With PBEsol on r²SCAN+rVV10 geometries, we obtain for a (111) superlattice of rock-salt MgO and CaO (2 and 2 cation planes in turn, stress-free, space group R-3m, pseudocubic axes a ≤ b ≤ c) (remark: not checked against measurements) a mean Born dynamical charge of magnesium in the a direction of 2.10 e, a site-averaged b-axis Born effective charge of magnesium of 2.10 e, an average dynamical effective charge of magnesium in the c direction of 2.10 e, a mean Born dynamical charge of calcium in the a direction of 2.31 e, a site-averaged b-axis Born effective charge of calcium of 2.31 e and an average dynamical effective charge of calcium in the c direction of 2.31 e.